crystal, space group, system, theory, remark, result
RhAl, Pm-3m, "vacancy-mediated migration of Mg, substitutional on the Rh site, paired with a Rh vacancy, chemical potentials limited by the elemental phases or spontaneous vacancy formation, competing compounds neglected", optB86b-vdW on r2SCAN geometries, the same calculation in r2SCAN missed its lab check; an upper bound; diffusion in real samples may be far faster, Rh-rich activation energy for diffusion via equilibrium vacancies 5.04 eV; Al-rich activation energy for diffusion via equilibrium vacancies 3.31 eV
polar orthorhombic (Pca21) ZrO2 with Ba on 3.12% of the cation sites and W on 3.12% of the cation sites, -, "zero pressure, single Zr30BaWO64 SQS realization, uniform (no nucleation or domain walls) switching through the tetragonal phase", LDA, the same calculation in r2SCAN+rVV10 missed its lab check; real films switch at far lower fields, "intrinsic E_c from the steepest slope of the path (forward) 8.7 MV/cm; intrinsic coercive field for backward switching, from the steepest slope of the energy path 9.2 MV/cm"
"aqueous conversion of [Pb(CH2N5)(OH)(H2O)3] (roughly square pyramidal, singlet, ligand bound by 1 ring N) to [Pb(CH2N5)(OH)(H2O)] (trigonal pyramidal, singlet, ligand bound by 1 ring N)", -, "balanced by liquid water; ligand, in any protonation state: 5-aminotetrazolate", LC-ωPBE-D3(BJ)/SMD//B3LYP-D4 with no outer waters, not checked against measurements, standard-state Gibbs free energy change (25 °C) -16.4 kJ mol⁻¹
CH3OH adsorbed on Rh(111) precovered with 1.3 hfac per nm², -, "1.57 nm² cell, hfac: hexafluoroacetylacetonate", rev-vdW-DF2, -, net atoms-in-molecules (AIM) charge of the adsorbate 0.12 e; adsorbate-induced work function change -0.35 eV; highest harmonic vibrational frequency of the adsorbate 3080 1/cm
exchange reaction SiF4(g) + BCl3(g) → SiClF3(g) + BCl2F(g), -, -, PBE0-D3(BJ)//ωB97X-D3(BJ), not checked against measurements, activation enthalpy at 298 K relative to the separated reactants on the singlet surface 108.6 kJ mol⁻¹
bixbyite Y2O3, -, "native O interstitial, spin-polarized, total moment 1 μB at charge state -1 and 0 μB at charge state -2", HISS, one charge is never the lowest (negative U); such values missed their lab check, "vertical luminescence energy for conduction-band electron capture, initial defect charge -1 2.45 eV; E_abs for electron photoemission to the conduction band from q = -2 (vertical) 5.73 eV"
zinc-blende Si0.5Ge0.5, -, "B–vacancy defect pair (B_{Ge}–V_{Si}), an ordered alloy, charge 0, C3v symmetry, local vibrational mode: the 3rd highest of 3, 2-fold degenerate, in a phonon gap", RPBE at r2SCAN's lattice, "its lab check passed, but had no case like this; may depend on the cell's size and k-points", harmonic vibrational wavenumber 272 1/cm
BP, F-43m, "substitutional Ca solute on the B site at a coherent (111) twin boundary, twinned by rotation, not reflection, net charge -1", r2SCAN (VASP), not checked against measurements; uncertain by about 0.005 eV from the potential step across the fault, "dopant segregation energy at the site closest to the fault plane, taken from the side of the polar fault with the lower dopant energy, negative values meaning segregation is favored -0.028 eV; minimum segregation energy over sites near the planar fault, for the side of the polar fault on which the defect has the lower energy, negative if bound to the fault -0.475 eV"
beta-Si3N4, -, "P replacing N, N Wyckoff site 6h, neutral charge state, P displaced from the site on relaxation", r2SCAN + T-matrix, not checked against measurements; this method makes the pure crystal's conductivity far too high, lowest phonon resonance frequency (sharp or broad resonance) in the scattering phase shifts 4.8 THz
gas-phase protolysis Rh(acac)(cod) + (CH3)3CNH2 → Rh((CH3)3CNH)(cod) + Hacac, -, "Hacac: acetylacetone (enol), acac: acetylacetonate, cod: 1,5-cyclooctadiene", collision-limit rate theory on PBE0-D3(BJ)//ωB97X-D3(BJ), "the same calculation in ωB97M-V missed its lab check on rates; no saddle was found, and the real rate may be far lower", log10 of an upper limit on the rate constant (cm³ molecule⁻¹ s⁻¹) at 100 °C in the high-pressure limit -29.0; log10 of an upper limit on the rate constant (cm³ molecule⁻¹ s⁻¹) at 200 °C in the high-pressure limit -24.7; log10 of an upper limit on the rate constant (cm³ molecule⁻¹ s⁻¹) at 300 °C in the high-pressure limit -21.9; log10 of an upper limit on the rate constant (cm³ molecule⁻¹ s⁻¹) at 400 °C in the high-pressure limit -20.0
elementary step CH3N(CH3)CH2CH* + * → CH3N(CH3)CHCH* + H* on NiAl(100) with Al termination, -, -, harmonic transition-state theory on optB88-vdW//rev-vdW-DF2, the same calculation in rev-vdW-DF2 missed its lab check on barriers, "log₁₀ of the forward rate constant k_f (s⁻¹) at 200 °C 5.3; log₁₀ of the forward rate constant k_f (s⁻¹) at 300 °C 6.8; log₁₀ of the forward rate constant k_f (s⁻¹) at 400 °C 7.8; log10 of the reverse rate constant in s⁻¹ at 300 °C, per site at unit coverages 1.7"
reaction Ti(CH3CH(CH3)O)4* → Ti(CH3CH(CH3)O)3(CH3C(CH3)O)* + H* on Si-terminated C54-TiSi2(111) precovered with 2.8 CH3CH(CH3)O per nm², -, lateral cell area: 1.82 nm², optB88-vdW//rev-vdW-DF2, the same calculation in rev-vdW-DF2 missed its lab check on clean surfaces' barriers; the surface itself rearranges; the search may have missed a lower arrangement of the layer, forward activation barrier from the adsorbed reactant 1.66 eV; transition-state energy referenced to the vapor-phase reactant 0.27 eV
reaction Si2H6* → 2 SiH3* on Si-terminated PtSi(011) (axes b < a < c) precovered with 3.8 CH3 per nm², -, lateral cell area: 1.58 nm², harmonic transition-state theory on RPBE//rev-vdW-DF2, "the reactant is unbound in this method, so this means little", log₁₀ of the forward rate constant k_f (s⁻¹) at 200 °C 2.5; log₁₀ of the forward rate constant k_f (s⁻¹) at 300 °C 4.1; log₁₀ of the forward rate constant k_f (s⁻¹) at 400 °C 5.3
a parallel bilayer of H-WTe2 in AbA AbA stacking, -, "sites lettered from the bottom, anions in capitals", HSE06-D3(BJ) on r2SCAN+rVV10 geometries, "not checked against measurements; sensitive to the layer spacing, which this method didn't relax", ΔE relative to AbA BcB stacking 182.57 meV per unit cell
gaseous NFCl2, -, name: dichlorofluoroamine, binary-encounter-Bethe (BEB) theory on G0W0 levels//ωB97X-D3(BJ), not checked against measurements, electron-impact TICS at 12 eV 0.0502 Å²; electron-impact TICS at 15 eV 0.818 Å²; electron-impact TICS at 20 eV 2.65 Å²; electron-impact TICS at 30 eV 5.56 Å²; electron-impact TICS at 50 eV 8.31 Å²; electron-impact TICS at 70 eV 9.09 Å²
wurtzite ZnO with 25% Ca on the cation sublattice, -, "(0001) film, ε_xx = ε_yy = -2%, single SQS cell (Zn36Ca12O48)", PBEsol, not checked against measurements, a 3.298 Å; lattice parameter c 5.381 Å